{"compound": "zinc-blende gallium nitride", "system": "-3% biaxial strain in the (110) plane", "method": "PBEsol+D3(BJ)", "E_strain [meV/atom]": 28.12, "average in-plane stress (tensile positive) [GPa]": -12.60}
{"compound": "cubic CaF2 (calcium fluoride)", "space_group": "Fm-3m", "system": "+1.12% shear strain between [110] and [001]", "method": "SCAN", "E_strain [meV/atom]": 0.188, "stress in shear [GPa]": 0.405}